Simulation summary

With PBEsol ΔSCF on r2SCAN+rVV10 geometries, we obtain for a surface Ta atom (bonded to 5 N, and to Cl of the adsorbate; 0.5 Å below the adsorbate-free surface's top heavy atom; one of 3 alike) beside reacted PCl3 (split into P (on N and Ta) and 3 × Cl (on Ta)) on distorted cubic TaN(100) without adsorbates (surface coverage 0.65 nm⁻²) (remark: its lab check passed, but had no case like this; the thin slab distorts; the surface is metastable, as it has a lower form; the slab is probably too thin, so it may be 0.4 eV off; other products may be lower) a Ta 4f7/2 core-level shift with respect to the substrate line of 0.04 eV.